Calculated properties

Sr2ZrTiO6 (space group Fm-3m, #225) by PBE+U (remark: doubtful: it includes the strain energy of another functional's geometry) => energy of mixing from SrTiO3 and SrZrO3 in the Pm-3m structure -0.685 meV/atom